O vacancy close to the Ge(001)/GeO2 interface, 0.4 Å from interface 1 in a-GeO2, coordinated by 2 Ge | HSE06 (remark: one site in one model; one charge is only metastable; this method missed its lab check) | ε(0/-1) − E_VBM, a-GeO2 4.55 eV | CTL (0/-1) depth below the a-GeO2 CBM 0.64 eV | thermodynamic charge-state transition energy (0/-2) from the top of the germanium valence band 0.78 eV | CTL (0/-2) depth below the Ge CBM -0.12 eV | ε(0/-2) − E_VBM, a-GeO2 4.33 eV | CTL (0/-2) depth below the a-GeO2 CBM 0.86 eV